DFT results

Q: What does hybrid DFT (HSE06) give for H-containing B_C complex near the SiO<sub>2</sub>/4H-SiC(11-20) interface (2.2 Å from interface 1, 4H-SiC side) (remark: one site in one model; one charge is only metastable; the passivant doesn't stay bonded at the defect; includes a wider rearrangement of the stack; its depth differs with its charge; this method missed its lab check)?
A: The transition level above valence band of 4H-SiC (+4/+3) is -0.26 eV and the transition level above valence band of 4H-SiC (+3/+2) is -0.10 eV.